Simulation summary

monoclinic ZrO2 (P21/c), Sc on Zr's site by r2SCAN, against HSE06's band edges → donor ionisation energy (EC − ED) 4.33 eV, min(ET − EV, EC − ET) for the deepest defect level 0.88 eV, acceptor ionization energy 0.88 eV
SrCaZn2 (Pmc21) by r²SCAN → G-modulus 12 GPa, elastic modulus (E) 33 GPa
Ti2ON2 (P1), Co on the Ti site by r2SCAN, against HSE06's band edges → donor ionisation energy (EC − ED) 1.00 eV, acceptor ionization energy 1.10 eV, min(ET − EV, EC − ET) for the deepest defect level 1.00 eV
Sc3BO6 (Cmc21) by r²SCAN → ε∞ (r2SCAN) 4.25